## amorphous gallium zinc oxide with an atomic Ga:Zn ratio of 1:2, O atom (of those within 4 Å) whose 1s level changes most at an O vacancy (charge 0)
r2SCAN with half a core hole results
remark: such values missed their lab check; a learned potential made the glass; some sites include a lasting rearrangement of the glass
shift of the centroid of the O K-edge absorption (relative to the same atom without the defect, mean over the 5 sites where it's bonded to 1 Ga and 3 Zn): -0.14 eV
shift of the centroid of the O K-edge absorption (relative to the same atom without the defect, mean over the 8 sites where it's bonded to 4 Zn): -0.08 eV